DFT results

With rev-vdW-DF2, we obtain for AlSc2N3 [P-3m1, #164] an incompressibility of 215 GPa. With GGA-PBEsol, we obtain for Ba2CN2Br2 [C2/m, #12] an incompressibility of 36 GPa. Calculations on Al4N3P [Cm, #8] with PET-MAD-S 1.6 (machine-learned potential) yield an incompressibility of 161 GPa. Calculations on La2LuY3Bi6 [C2/m] with MACE-MPA-0 (machine-learned potential) yield an incompressibility of 50 GPa. With optPBE-vdW, we obtain for MgCu2GeTe4 [I-42m] an incompressibility of 43 GPa. With PET-MAD-S 1.6 (machine-learned potential), we obtain for ZnMg4Se5 [R3m, #160] an incompressibility of 49 GPa. Calculations on Hf2SrBa2O7 [I4/mmm, #139] with PET-MAD-S 1.6 (machine-learned potential) yield an incompressibility of 131 GPa. With PET-MAD-S 1.6 (machine-learned potential), we obtain for Ba4SnP [P4/mmm] an incompressibility of 26 GPa. With vdW-DF3-opt2, we obtain for Li2SrS2 [P-3m1, #164] an incompressibility of 46 GPa. Calculations on CuIrCaSi2 [I-4m2, #119] with GGA-PBEsol yield an incompressibility of 126 GPa. With rev-vdW-DF2, we obtain for Pt2S2SeTe [P3m1, #156] an incompressibility of 47 GPa. Calculations on CsRb2As [Fm-3m] with SG4 yield an incompressibility of 13 GPa. With GGA-PBEsol, we obtain for ZnPt2Rh [I-4m2, #119] an incompressibility of 242 GPa. Calculations on RuTiTe [F-43m, #216] with PET-OMAD-S (machine-learned potential) yield an incompressibility of 124 GPa. With r2SCAN+D3(BJ), we obtain for NbTaS3Te [P3m1] an incompressibility of 51 GPa. With GGA-PBEsol, we obtain for MgAs2 [I4_122, #98] an incompressibility of 41 GPa.